Computed values

- tetragonal Nb₂MnB₂ [P4/mbm, no. 127]: MACE-MPA-0 (machine-learned potential) single-crystal elastic constant C44 214.5 GPa, Poisson's ratio (Voigt–Reuss–Hill average) 0.256, polycrystalline longitudinal sound velocity 8.088 km s⁻¹, polycrystalline transverse sound velocity 4.631 km s⁻¹, Debye temperature (elastic) 681.5 K
- trigonal HfMo₂N₃ [P3̄m1, no. 164]: BLYP (remark: doubtful: it includes the strain energy of another functional's geometry) ΔEf -0.6 eV per atom
- TaNbSi2 [R-3m]: r2SCAN meta-GGA cell volume per atom 17 Å3/atom
- monoclinic ordered ZnS₀.₅Se₀.₅ [Cm, no. 8]: HSE06@PBE theoretical Eg^dir 2.765 eV